First-principles data

Formula; Symmetry; Method; Computed band gap [eV]
cubic Li2RhGa; F-43m, No. 216; PBE; 0.00